Within DFT (r2SCAN), Zn5Y [P6/mmm, hexagonal] is found to have a resistivity at 300 K (a) of 19 μΩ cm and a resistivity at 300 K (c) of 12 μΩ cm.
Within r2SCAN+rVV10, W2CrSe2S4 [R3m, rhombohedral] is found to have a net moment of 0.00 μB per atom.
Within r2SCAN+U and HSE06, ludwigite-type Ni2CoO5B is found to have an electronic permittivity of 4.75, an ionic permittivity of 4.01, a refractive index of 2.18, a birefringence of 0.141, a reflectance below the gap of 0.138 and an electronic polarisability of 10.7 Å³ per formula unit.
Mobile holes (h⁺) in GaRbCl4 [Pnma, orthorhombic] was studied in HSE06+SOC (remark: The holes are so heavy that they may hop rather than move in bands, which the calculation assumes), where its Seebeck coefficient at 600 K (doping 1e+18 per cm³) equals 798 μV/K, its Seebeck coefficient at 600 K (doping 1e+19 per cm³) equals 599 μV/K, its Seebeck coefficient at 600 K (doping 1e+20 per cm³) equals 401 μV/K and its Seebeck coefficient at 600 K (doping 1e+21 per cm³) equals 205 μV/K.
AlAg2BS4 [I-4, tetragonal] was studied in DFT (r2SCAN), where its thermal pressure at 300 K (a) equals 2.3 MPa/K, its thermal pressure at 300 K (b) equals 2.3 MPa/K and its thermal pressure at 300 K (c) equals 1.3 MPa/K.
Within r2SCAN+rVV10, VW4Se10 [R3m] (at 300 K) is found to have a frequency below which heat is carried in 100 nm grains (50%) of 81 cm-1 and a frequency below which heat is carried in 100 nm grains (90%) of 123 cm-1.
Within r2SCAN+SOC, mobile holes (h⁺) in MoK2O4 [C2/m, monoclinic] is found to have a highest power factor over relaxation time (300 K) of 5.5 ×10¹⁰ W/(m K² s), a highest power factor over relaxation time (600 K) of 7.6 ×10¹⁰ W/(m K² s) and a highest power factor over relaxation time (900 K) of 8.8 ×10¹⁰ W/(m K² s).
SnGaNb4C2 [P-6m2, hexagonal] was studied in DFT (r2SCAN), where its resistivity at 300 K (a) equals 20 μΩ cm and its resistivity at 300 K (c) equals 90 μΩ cm.